First-principles data

* hydrogen transfer from adsorbed SiH2I to the Si-terminated HfSi(210) surface (b < c < a setting) to form adsorbed SiHI: harmonic transition-state theory on RPBE//rev-vdW-DF2 (remark: the barrier may be far too high, as the path may not begin at the reactant's lowest pose) log10 of the forward rate constant in s⁻¹ at 200 °C 8.8, log10 of the forward rate constant in s⁻¹ at 300 °C 9.5, log10 of the forward rate constant in s⁻¹ at 400 °C 10.1, log10 of the reverse rate constant in s⁻¹ at 300 °C, per site at unit coverages 11.0
* reaction H2* + Cl* → HCl* + H* on Ni/Si-terminated NiSi(010) (axes b < a < c): harmonic transition-state theory on optB88-vdW//rev-vdW-DF2 (remark: the same calculation in rev-vdW-DF2 missed its lab check on barriers) log10 of the site-normalized forward rate constant in s⁻¹ at unit coverages, 200 °C 3.5, log10 of the site-normalized forward rate constant in s⁻¹ at unit coverages, 300 °C 5.0, log10 of the site-normalized forward rate constant in s⁻¹ at unit coverages, 400 °C 6.0, log10 of the reverse rate constant in s⁻¹ at 300 °C, per site at unit coverages 10.3
* H2O2* dissociation to OOH* + H* on O/Mo(110) with 10.7 O atoms/nm², 1.12 nm² of surface per periodic cell: harmonic transition-state theory on r²SCAN+rVV10//rev-vdW-DF2 (remark: the same calculation in rev-vdW-DF2 missed its lab check on clean surfaces' barriers; an adsorbed state may be short-lived; the layer has a lower arrangement that the search missed; only an estimate, as no saddle converged) log10 of the forward rate constant in s⁻¹ at 200 °C 4.3, log10 of the forward rate constant in s⁻¹ at 300 °C 5.7, log10 of the forward rate constant in s⁻¹ at 400 °C 6.7
* reaction Co(Me-amd)2* → Co(Me-amd)* + Me-amd* on Si-terminated CoSi2(111) precovered with 8.1 Cl per nm², 1.49 nm² cell, Me-amd: N,N'-dimethylacetamidinate: harmonic transition-state theory on rev-vdW-DF2 (remark: this method missed its lab check on clean surfaces' barriers; the surface itself rearranges; includes a transfer of charge that depends on the cell, and is probably overstated; the layer rearranges into a higher form than its reference, and a lower one may exist; only an estimate, as no saddle converged; may be too fast, as any rise to the separated fragments isn't counted) log10 of the forward rate constant in s⁻¹ at 200 °C -22.0, log10 of the forward rate constant in s⁻¹ at 300 °C -16.3, log10 of the forward rate constant in s⁻¹ at 400 °C -12.4
* N2H4(ad) → 2 NH2(ad) on Ir(111) (PF3 precoverage: 2.9 nm⁻²), 1.03 nm² of surface per periodic cell: harmonic transition-state theory on r²SCAN+rVV10//rev-vdW-DF2 (remark: the same calculation in rev-vdW-DF2 missed its lab check on clean surfaces' barriers; the barrier may be too low, as DFT didn't follow the whole path) log10 of the forward rate constant in s⁻¹ at 200 °C 9.6, log10 of the forward rate constant in s⁻¹ at 300 °C 10.2, log10 of the forward rate constant in s⁻¹ at 400 °C 10.6, log10 of the reverse rate constant in s⁻¹ at 300 °C, per site at unit coverages 0.3
* the reaction Hf(N(CH3)2)4(NH)* + H* → Hf(N(CH3)2)3(NH)* + HN(CH3)2* on Hf/N-terminated HfN(100): harmonic transition-state theory on RPBE//rev-vdW-DF2 (remark: a much lower path may exist) log10 of the site-normalized forward rate constant in s⁻¹ at unit coverages, 200 °C -8.4, log10 of the site-normalized forward rate constant in s⁻¹ at unit coverages, 300 °C -4.6, log10 of the site-normalized forward rate constant in s⁻¹ at unit coverages, 400 °C -2.0, log10 of the reverse rate constant in s⁻¹ at 300 °C, per site at unit coverages -6.6
* reaction Cu(hfac)(cod)* → Cu(cod)* + hfac* on Al-terminated θ-CuAl2(001) precovered with 3.8 C2H5 per nm², 1.83 nm² cell, cod: 1,5-cyclooctadiene, hfac: hexafluoroacetylacetonate: harmonic transition-state theory on r²SCAN+rVV10//rev-vdW-DF2 (remark: the same calculation in rev-vdW-DF2 missed its lab check on clean surfaces' barriers; the layer rearranges into a higher form than its reference, and a lower one may exist; an adsorbed state may be short-lived; it may split as it lands; may be too fast, as any rise to the separated fragments isn't counted) log10 of the forward rate constant in s⁻¹ at 200 °C 10.0, log10 of the forward rate constant in s⁻¹ at 300 °C 10.5, log10 of the forward rate constant in s⁻¹ at 400 °C 10.9
* Al(hfac)* to Al* + hfac* on copper(111), hfac: hexafluoroacetylacetonate: harmonic transition-state theory on RPBE//rev-vdW-DF2 log10 of the forward rate constant in s⁻¹ at 200 °C -16.8, log10 of the forward rate constant in s⁻¹ at 300 °C -11.3, log10 of the forward rate constant in s⁻¹ at 400 °C -7.5, log10 of the reverse rate constant in s⁻¹ at 300 °C, per site at unit coverages 13.1
* the reaction AlI3* → AlI2* + I* on Al-terminated Al3Ti(110) precovered with 17.1 Al per nm², 1.4 nm² cell: harmonic transition-state theory on rev-vdW-DF2 (remark: this method missed its lab check on clean surfaces' barriers; the surface itself rearranges; may be too fast, as any rise to the separated fragments isn't counted) log10 of the forward rate constant in s⁻¹ at 200 °C 12.8, log10 of the forward rate constant in s⁻¹ at 300 °C 12.8, log10 of the forward rate constant in s⁻¹ at 400 °C 12.8
* reaction Rh(EtCp)(chd)* → Rh(chd)* + (EtCp)* on Rh(211) precovered with 7.3 CO per nm², 1.78 nm² cell, chd: 1,3-cyclohexadiene: harmonic transition-state theory on optB88-vdW//rev-vdW-DF2 (remark: the same calculation in rev-vdW-DF2 missed its lab check on clean surfaces' barriers; the barrier may be far too high, as the path may not begin at the reactant's lowest pose; a lower path may have been missed; may be too fast, as any rise to the separated fragments isn't counted) log10 of the forward rate constant in s⁻¹ at 200 °C -7.7, log10 of the forward rate constant in s⁻¹ at 300 °C -4.3, log10 of the forward rate constant in s⁻¹ at 400 °C -1.9, log10 of the unblocked reaction probability per gas-surface encounter at 300 °C (no blocking by the layer) 0.0
* reaction Zr(N(CH3)2)(Cp)* → Zr(Cp)* + N(CH3)2* on Al-terminated D023-ZrAl3(110): harmonic transition-state theory on RPBE//rev-vdW-DF2 (remark: the barrier may be too low, as DFT didn't follow the whole path) log10 of the forward rate constant in s⁻¹ at 200 °C 4.7, log10 of the forward rate constant in s⁻¹ at 300 °C 6.2, log10 of the forward rate constant in s⁻¹ at 400 °C 7.2, log10 of the reverse rate constant in s⁻¹ at 300 °C, per site at unit coverages 1.0
* the reaction NiCp(NO)* → Ni(Cp)* + NO* on Al-terminated NiAl(100): harmonic transition-state theory on rev-vdW-DF2 (remark: this method missed its lab check on barriers; an adsorbate's ring lies on the surface, and has nearly left its metal; it probably has a faster way to split; no saddle, as the path falls straight to the products) log10 of the forward rate constant in s⁻¹ at 200 °C 13.0, log10 of the forward rate constant in s⁻¹ at 300 °C 12.9, log10 of the forward rate constant in s⁻¹ at 400 °C 12.9